{"formula": "thallium(I) triiodide(001) surface", "sg": "Pnma", "case": "film thickness 19.1 Å", "xc": "PBEsol", "electron affinity [eV]": 4.52}
{"formula": "GeBiTe3", "sg": "P-31m", "case": "2D form, 3-layer stack", "xc": "HSE06+D3(BJ)", "electron affinity [eV]": 4.23}
{"formula": "rubidium calcium fluoride(101) surface", "sg": "P4/mbm", "case": "film thickness 14.5 Å", "xc": "r2SCAN+D3(BJ)-ATM", "electron affinity [eV]": 1.51}
{"formula": "CaAl2Si2-type BaMg2As2(11-20) surface", "case": "film thickness 11.2 Å", "xc": "PBEsol", "electron affinity [eV]": 3.03}
{"formula": "In3Ga2P2As3(010) surface", "sg": "Cm", "case": "film thickness 6.2 Å", "xc": "HISS", "electron affinity [eV]": 4.49}
{"formula": "MgCdSSe", "sg": "P4/mmm", "case": "(110) surface, 16.3 Å film", "xc": "r2SCAN", "electron affinity [eV]": 4.66}
{"formula": "zinc cyanamide(110) surface", "sg": "I-42d", "case": "film thickness 6.2 Å", "xc": "HSE06", "remark": "doubtful: the cells may differ in a second way, such as a distortion that only some of them made, so their differences needn't come from the stated change", "electron affinity [eV]": 2.19}
{"formula": "BaTeI(010) surface", "sg": "Immm", "case": "film thickness 13.0 Å", "xc": "HSE12", "electron affinity [eV]": 2.96}
{"formula": "lead tin mercury sulfide Pb2Sn2HgS5", "sg": "Cm", "case": "(010) surface, film thickness 6.2 Å", "xc": "LDA", "electron affinity [eV]": 4.28}
{"formula": "sodium platinum telluride Na2PtTe2", "sg": "Cmc21", "case": "(100) surface, film thickness 7.8 Å", "xc": "HSE12s", "electron affinity [eV]": 3.32}
{"formula": "TiSn4S5Se5", "sg": "Cm", "case": "2D form, 1 layer thick", "xc": "r2SCAN+rVV10", "remark": "doubtful", "electron affinity [eV]": 5.72}
{"formula": "TlPtAsO6", "sg": "P312", "case": "(11-20) surface, 7.6 Å film", "xc": "PBEsol", "electron affinity [eV]": 6.72}
{"formula": "Bi3InS6", "sg": "P21/m", "case": "(010) surface, 4.0 Å film", "xc": "HSE06", "electron affinity [eV]": 3.89}
{"formula": "InSbSnS(11-20) surface", "sg": "R3m", "case": "film thickness 4.8 Å", "xc": "PBEsol", "electron affinity [eV]": 3.91}
{"formula": "In5P4Sb(010) surface", "sg": "Cm", "case": "film thickness 4.2 Å", "xc": "r2SCAN+D3(BJ)-ATM", "electron affinity [eV]": 3.51}
{"formula": "potassium sodium niobium selenide K2NaNbSe4", "case": "(100)-oriented film, ca. 12 Å thick, in the ordered crystal's own setting, outermost Se sites occupied by S", "xc": "r2SCAN", "electron affinity [eV]": 3.72}
{"formula": "In5PAsSb3(010) surface", "sg": "Imm2", "case": "film thickness 8.9 Å", "xc": "r2SCAN", "electron affinity [eV]": 3.99}
{"formula": "KScSe2", "sg": "R3m", "case": "(11-20) surface, 13.8 Å film", "xc": "mBEEF", "electron affinity [eV]": 2.71}
{"formula": "barium calcium bismuth bromide BaCaBiBr", "sg": "R-3m", "case": "(10-11) surface, film thickness 13.5 Å", "xc": "optB88-vdW", "electron affinity [eV]": 2.34}
{"formula": "RbSbO2(001) surface", "sg": "C2/c", "case": "film thickness 7.0 Å", "xc": "r2SCAN+D3(BJ)-ATM", "electron affinity [eV]": 2.04}
{"formula": "calcium lead bromide CaPb2Br6", "case": "2D form", "xc": "r2SCAN", "electron affinity [eV]": 3.70}
{"formula": "BaAgAsTe3(110) surface", "sg": "P21/m", "case": "film thickness 7.8 Å", "xc": "rev-vdW-DF2", "electron affinity [eV]": 3.48}
{"formula": "Cs2Li3I5", "sg": "C2/m", "case": "(010) surface, 4.7 Å film", "xc": "LDA", "electron affinity [eV]": 1.66}
{"formula": "rubidium potassium osmium oxide RbK2OsO4", "sg": "I-4m2", "case": "(100) surface, film thickness 6.3 Å", "xc": "PBEsol", "electron affinity [eV]": 2.89}